Computed values

formula; space group; case; theory; remark; result; lab value
InGa2N3; Cmc21; -1% uniaxial strain along [100]; PET-OMAD-S (machine-learned potential); -; "energy relative to the unstrained cell 0.902 meV/atom; uniaxial stress, positive in tension -2.290 GPa"; -
trigonal YLaO3; P-3m1; (0001)-plane biaxial strain: -1.6%; PET-OMAD-S (machine-learned potential); doubtful: it relaxed to a cell whose proportions differ from the given one's by over 8%; "energy relative to the unstrained cell 2.586 meV/atom; mean in-plane stress, positive in tension 2.984 GPa"; -
orthorhombic Ni2Fe; Cmmm; (100)-plane biaxial strain: +1.5%; EAM (force field); -; volume 10.5 Å³ per atom; -
orthorhombic Ti3VSi8; Amm2; -; PBEsol; -; formation energy -0.59 eV per atom; -
Ge2SbGaTe5; P3m1; +2% biaxial strain in the (0001) plane, other dimensions held; PBE+rVV10L; doubtful; density of states within about 0.2 eV of the Fermi level 0.250 states/eV per atom; -
orthorhombic ordered Si0.5Ge0.5; Pmna; -; HSE06; -; calculated band gap 1.05 eV; Si0.5Ge0.5 (alloy, amorphous): optical gap 1.45 eV (film, hydrogenated a-Si,Ge:H, about 50 at.% Ge, glow discharge, Tauc plot)
rhombohedral GePb2C2; R3m; at p = 6 GPa; PBE; -; density of states within about 0.2 eV of the Fermi level 0.302 states/eV per atom; -
hcp Ti; -; under +5.4% shear between [0001] and [1-100]; PBEsol; -; calculated band gap 0.00 eV; unstrained Ti (P63/mmc): band gap 0 eV (a metal, no gap)